With r²SCAN+rVV10, we obtain for the etch step (*O)2SiF2 + H(g) → (*O)SiHF2 + *O• (H• breaking the Si-O back bond, from the Si side) on a-SiO2 surface at a coverage of 4.1 F nm⁻² (site starting with two Si–F bonds (1.56, 1.58 Å) and two Si–O bonds (1.60, 1.61 Å) on one Si, rupture of the 1.60 Å bond, 1.45 nm² per cell) (remark: not checked against measurements; one patch of a glass that a learned potential made; one site of one small amorphous model; the surface is metastable, as it has a lower form) an adsorption energy before reaction (negative if bound) of -0.11 eV.